We ran r2SCAN+rVV10 on LaCrCl₂F₄ (I4/mmm, No. 139) (no spin) and found that its total energy with respect to the ferromagnetically initialized calculation is 3047 meV per Cr atom. We ran HSE06+D3(BJ) on C₄MnNSe₅ (C2/c, No. 15) and found that its calculated min. direct gap is 1.669 eV. We ran r2SCAN on Ta₃Ge (I4̄, No. 82) and found that its lattice parameter a is 10.36 Å, its c lattice constant is 5.161 Å, its density is 14.76 g/cm³, its average nearest-neighbor distance is 2.625 Å, its minimum distance from Ge to its nearest neighbors is 2.624 Å and its maximum first-shell bond length around germanium is 2.925 Å. Experimentally, it has a = 10.36, c = 5.16 Å (high-temperature, Fe3P type) and a density of 14.83 g/cm³ (Fe3P type, X-ray density, X-ray powder diffraction). When Sc5CoGa4 (P4/mmm) is calculated with PBEsol, the cell volume per atom is 17.4 A^3/atom. When La2Sn2O7 (Fd-3m) (+1.5% shear strain between [001] and [110]) is calculated with HSE06, the average nearest-neighbor distance is 2.138 Å, the minimum distance from La to its nearest neighbors is 2.310 Å and the maximum first-shell bond length around lanthanum is 2.643 Å. When Au₇AgCuSn₃ (Imm2, No. 44) is calculated with optB88-vdW, the N(E) within ~0.4 eV of E_F is 0.311 states/eV per atom. We ran SOGGA on Hf3FeIr2 (P4/mmm) (-2.4% biaxial strain in the (001) plane) (remark: doubtful) and found that its N(E) within ~0.2 eV of E_F is 0.883 states/eV per atom. We ran r2SCAN+SOC on Co₂Pd₂Mn (I4mm, No. 107) and found that its N(E) within ~0.2 eV of E_F is 0.619 states/eV per atom, its largest on-site spin moment is 3.688 μ_B and its magnitude of the largest atomic orbital magnetic moment is 0.083 μ_B.